{"compound": "B8 BaO", "method": "r2SCAN", "ε_s": 23, "experimental value": "BaO (rocksalt, Fm-3m): static permittivity = 34"}
{"compound": "AlVMoO7", "space_group": "Pnma", "method": "r2SCAN", "ε_s": 9}
{"compound": "ZnMgSi2As4", "space_group": "#82", "method": "r2SCAN", "ε_s": 12}
{"compound": "half-Heusler CoZrSb", "space_group": "#216", "method": "r2SCAN", "ε_s": 26}